First-principles data

Crystal	System	Functional	Remark	Gibbs free energy change for the reaction at 25 °C [kJ mol⁻¹]	Reaction energy (electronic, no ZPE or thermal corrections) [kJ mol⁻¹]
the aqueous reaction H3PO4 + Sn(OH)3(OSi(OH)3) → Sn(OH)3(OP(O)(OH)2) + Si(OH)4	undissociated molecules at 1 mol/L in pure water, no explicit solvent	ωB97M-V/SMD//B3LYP-D4	checked against only a few measurements	-9.9	-7.8